Computed values

r2SCAN meta-GGA run on NdPdAs (P63/mmc) finished: formation energy = -1.32 eV/atom